Computed values

Crystal	Case	Method	Remark	Migration barrier over 10 Å from the lowest-energy site [eV]
excess Ir atom in non-crystalline SiO2	charge state 0, averaged over cells	r²SCAN	not checked against measurements; a learned potential made the glass	2.11
excess Al atom in non-crystalline Al3O3N	charge state +1, averaged over cells	r²SCAN	not checked against measurements; a learned potential made the glass; charge or spin leaves the guest in some cells; a lower path may be missing	2.97
rubidium interstitial in hydrogenated SiCN glass, 39 at.% hydrogen	charge state +1, averaged over cells	DD-PBE0 on r²SCAN geometries	not checked against measurements; the glass is a bond-switching model	0.81
extra Bi atom in FSG dielectric (SiOF) (7% F)	charge state 0, averaged over cells	PBEsol on r²SCAN geometries	not checked against measurements; the glass is a bond-switching model; charge or spin leaves the guest in some cells	1.70